{"formula": "bare Ru(0001)", "case": "surface Ru atom (bonded to 9 Ru, and to C of the adsorbate; level with the adsorbate-free surface's top heavy atom; one of 3 alike) beside reacted tricarbonyl(1,3-cyclohexadiene)ruthenium (split into C8H8O2Ru (on Ru) and CO (on Ru)), coverage 0.99 per nm²", "xc": "r2SCAN on r2SCAN+rVV10 geometries", "remark": "other products may be lower", "Bader charge on Ru in the ground state [e]": 0.08, "Ru Bader charge (core-hole state, incl. hole charge) [e]": -0.22}
{"formula": "clean RuAl(110)", "case": "surface Ru atom (bonded to 6 Al and 4 Ru, and to F of the adsorbate; 0.1 Å above the adsorbate-free surface's top heavy atom) beside intact adsorbed CF3, coverage 1.00 per nm²", "xc": "r2SCAN on r2SCAN+rVV10 geometries", "remark": "at best metastable, as a reacted form is lower", "Bader charge on Ru in the ground state [e]": -1.57, "Ru Bader charge (core-hole state, incl. hole charge) [e]": -1.41}
{"formula": "substitutional ruthenium on an nickel site in a-Ni55W45", "case": "mean over sites", "xc": "r2SCAN", "remark": "a learned potential made the glass", "atoms-in-molecules (AIM) charge on Ru [e]": -0.55, "atomic volume of Ru from Bader analysis [Å³]": 14.9, "m_Ru [μB]": 0.0, "d_NN of Ru [Å]": 2.42}
{"formula": "ruthenium interstitial in amorphous Al3O3N", "case": "charge +1, mean over cells", "xc": "r2SCAN", "remark": "a learned potential made the glass; an electronic state is unsure", "Q_Bader(Ru) at the saddle point of the migration path [e]": 0.21, "total magnetization at the diffusion saddle point [μB]": 2, "first-neighbor distance of Ru at the saddle point for migration [Å]": 1.98, "E_strain of the glass (transition state of migration) [eV]": 3.05}